First-principles data

Q: What does linear response in r²SCAN give for TiAl3-type HfGa3?
A: The electron-phonon coupling λ is 0.29.

Task: estimate the crystal optics for second-harmonic generation (r²SCAN+rVV10's bands, shifted to HSE06's gap) result for ordered SrPbBr0.5Cl3.5 (Pm) (wavelength: 1550).
Answer: walk-off of the best phase-matched direction at 1550 nm 0.9 degrees, birefringence at 1550 nm 0.051 and shortest phase-matched harmonic 524 nm